First-principles data

1. Ba2Mg6ZnGa in R-3m: r²SCAN electrons per atom (filled shells, Ga 4p) 3.9, band centre from the Fermi level (filled shells, Ga 4p) -1.99 eV
2. Ga2V3N in P4_132: r²SCAN electrons per atom (filled shells, N 2p) 4.1, band centre from the Fermi level (filled shells, N 2p) -5.85 eV
3. CuMnTi2 in Fm-3m: r²SCAN electrons per atom (filled shells, Ti 3d) 3.0, band centre from the Fermi level (filled shells, Ti 3d) -1.84 eV, electrons per atom (filled shells, Mn 3d) 6.1, band centre from the Fermi level (filled shells, Mn 3d) -1.31 eV, electrons per atom (filled shells, Cu 3d) 9.6, band centre from the Fermi level (filled shells, Cu 3d) -3.75 eV
4. W6Mo5Fe in P-1: r²SCAN electrons per atom (filled shells, W 5d) 4.9, band centre from the Fermi level (filled shells, W 5d) -3.03 eV, electrons per atom (filled shells, Mo 4d) 5.2, band centre from the Fermi level (filled shells, Mo 4d) -2.95 eV, electrons per atom (filled shells, Fe 3d) 6.5, band centre from the Fermi level (filled shells, Fe 3d) -3.07 eV
5. Pt5NiCo6 in Immm: r²SCAN electrons per atom (filled shells, Co 3d) 7.6, band centre from the Fermi level (filled shells, Co 3d) -2.77 eV, electrons per atom (filled shells, Ni 3d) 8.8, band centre from the Fermi level (filled shells, Ni 3d) -2.12 eV, electrons per atom (filled shells, Pt 5d) 9.0, band centre from the Fermi level (filled shells, Pt 5d) -3.88 eV
6. BaSnCl6 in Cc: r2SCAN+rVV10 electrons per atom (filled shells, Ba 5p) 6.0, band centre from the valence band top (filled shells, Ba 5p) -10.95 eV, electrons per atom (filled shells, Sn 5s) 1.0, band centre from the valence band top (filled shells, Sn 5s) -7.76 eV, electrons per atom (filled shells, Sn 5p) 1.8, electrons per atom (filled shells, Cl 3p) 5.5
7. CeLiO2 in P2_1/c: r2SCAN+U electrons per atom (filled shells, Ce 5d) 1.3, band centre from the valence band top (filled shells, Ce 5d) -4.77 eV, electrons per atom (filled shells, Ce 4f) 1.2, band centre from the valence band top (filled shells, Ce 4f) -0.52 eV, electrons per atom (filled shells, O 2p) 4.9, band centre from the valence band top (filled shells, O 2p) -4.19 eV
8. La2RuAu3Al4 in P-4m2: r²SCAN electrons per atom (filled shells, La 5d) 2.1, band centre from the Fermi level (filled shells, La 5d) -2.44 eV, electrons per atom (filled shells, La 4f) 0.2, band centre from the Fermi level (filled shells, La 4f) -1.88 eV, electrons per atom (filled shells, Ru 4d) 7.6, band centre from the Fermi level (filled shells, Ru 4d) -1.99 eV